Task: estimate the r2SCAN with HSE06 band edges result for N vacancy in Ga27As26N (space group P1) (in the growth that favours it most).
Answer: formation energy for E_F in the middle of the band gap 1.25 eV

Task: estimate the r2SCAN with HSE06 band edges result for N substituting for O in m-lanthanum orthovanadate (4e site (0.34, 0.61, 0.02)) (remark: further charges may be stable).
Answer: spectral width of the emission at T = 300 K (e⁻ capture, initial q = 0) 0.70 eV